First-principles data

| Compound | Symmetry | Method | Result |
|---|---|---|---|
| CsKMgSe2 | P-4m2, No. 115 | LDA | elastic constant C33 50.34 GPa; elastic constant C44 7.50 GPa; νH 0.347; polycrystalline P-wave velocity 3.355 km/s; aggregate shear-wave velocity VS 1.623 km/s; Debye temperature derived from elastic moduli 170.9 K |
| Ge3C | P6_3mc, No. 186 | PBE | elastic constant C33 210.0 GPa; elastic constant C44 49.80 GPa; νH 0.250; HV (empirical estimate) 7.642 GPa; polycrystalline P-wave velocity 5.330 km/s; aggregate shear-wave velocity VS 3.078 km/s |